First-principles data

crystal & system & method & MFA Curie temperature from linear-response Jij [K] & paramagnetic Curie temperature θp from linear-response theory [K] & magnon bandwidth from linear-response theory [meV] & spin wave stiffness coefficient calculated by the linear-response method [meV Å²] \\
\hline
γ′-TiCo3 & transition: Curie & r2SCAN linear response & 1032 & 1032 & 750 & 1143 \\